compound, case, functional, remark, result
In-Zn-O in the amorphous phase (In:Zn at. ratio 1:2), nearest metal to an H on metal at an O vacancy holding two H (charge +2), HSE06 on r2SCAN geometries, such values missed their lab check; a learned potential made the glass, average magnitude of C_Q(⁶⁷Zn) over 6 such Zn sites 20.0 MHz; smallest magnitude of C_Q = e²qQ/h for ⁶⁷Zn among 6 sites where the species is Zn 10.3 MHz; maximum magnitude of the ⁶⁷Zn quadrupolar coupling constant C_Q over 6 sites where that atom is Zn 30.6 MHz; spread (1 s.d.) in the absolute value of the nuclear quadrupole coupling constant C_Q of ⁶⁷Zn among 6 sites where the atom is zinc 7.1 MHz
amorphous In-Ga-Zn oxide (In:Ga:Zn = 1:1:4), nearest metal to an H on metal at an O vacancy holding one H (charge -1; with two electrons trapped on metals), r²SCAN, such values missed their lab check; a learned potential made the glass; most sites may ionize in a larger cell; some sites include a lasting rearrangement of the glass; most sites are probably less stable than at charge +1, average magnitude of C_Q(⁶⁷Zn) over 16 such Zn sites 22.6 MHz; smallest magnitude of C_Q = e²qQ/h for ⁶⁷Zn among 16 sites where the species is Zn 6.7 MHz; maximum magnitude of the ⁶⁷Zn quadrupolar coupling constant C_Q over 16 sites where that atom is Zn 50.2 MHz; spread (1 s.d.) in the absolute value of the nuclear quadrupole coupling constant C_Q of ⁶⁷Zn among 16 sites where the atom is zinc 10.5 MHz; mean abs(C_Q) of ⁶⁷Zn over 3 sites coordinated by 2 O and 1 H 35.9 MHz; mean abs(C_Q) of ⁶⁷Zn over 12 sites coordinated by 3 O and 1 H 19.8 MHz